DFT results

SrAl2SnO6 (I-42m)
functional: HSE06@PBE
calculated band gap E<sub>g</sub>: 2.49 eV

Sb2OTe2, sheet
functional: HSE06@PBE
electron affinity (EA): 3.51 eV

ordered NiGe<sub>0.5</sub>Si<sub>0.5</sub> (Pmc2<sub>1</sub>), shear strain of +2.25% between the [001] and [010] directions
functional: SevenNet-0 (machine-learned potential)
energy relative to the unstrained structure: 1.443 meV/atom
shear component of the stress tensor: 1.586 GPa

ordered W<sub>0.5</sub>Mo<sub>0.5</sub>SSe (P3m1), -4.5% equibiaxial strain in (0001)
functional: PBE+D3(BJ)
volume: 17.2 Å³ per atom

Mn<sub>3</sub>Fe<sub>3</sub>Pb<sub>2</sub> (P-6m2)
functional: GGA-PBEsol
magnetic moment: 1.42 Bohr magnetons per atom

Cd2MgS3 (P3m1), +3.6% biaxial strain in the (0001) plane
functional: DFT-LDA
calculated band gap E<sub>g</sub>: 1.15 eV

TiVO<sub>4</sub> (Cmmm), under uniaxial strain of -3% in the [001] direction, other dimensions fixed
functional: GGA-PBE
magnetic moment: 0.17 Bohr magnetons per atom

PbSi<sub>2</sub>Ge<sub>3</sub> (I-4m2)
functional: SevenNet-l3i5 (machine-learned potential)
bulk modulus B<sub>0</sub>: 67 GPa

LaHfNO<sub>2</sub> (Pmma), in the LaTiNO<sub>2</sub> lattice
functional: r²SCAN
hole conductivity effective mass (directional harmonic mean): 0.545 m0

ordered Mg<sub>0.2</sub>Cd<sub>0.2</sub>Zn<sub>0.6</sub>O (R3m)
functional: MACE-MPA-0+D3(BJ) (machine-learned potential)
lowest optical-branch frequency at the BZ center (negative for an imaginary mode): 42.68 cm-1

NaLiTa2O6 (Fm-3m)
functional: HSE06@PBE
calculated minimum direct band gap: 4.124 eV

YLuAl2O6 (R3)
functional: LAK
electron effective mass: 0.53 m0

C<sub>2</sub>SiN<sub>4</sub> (Imma)
functional: GGA-PBE
N(E) within ~0.4 eV of E<sub>F</sub>: 0.071 states/eV per atom

Ti<sub>4</sub>Pt<sub>3</sub>NiGe<sub>4</sub> (R3m)
functional: PET-OMat-S (machine-learned potential)
lowest optical-branch frequency at the BZ center (negative for an imaginary mode): 53.23 cm-1

Ga6PAs5 (P3m1)
functional: r²SCAN
hole conductivity effective mass (directional harmonic mean): 0.140 m0

c-Na<sub>3</sub>PSe<sub>4</sub>
functional: r²SCAN
lowest optical-branch frequency at the BZ center (negative for an imaginary mode): 69.99 cm-1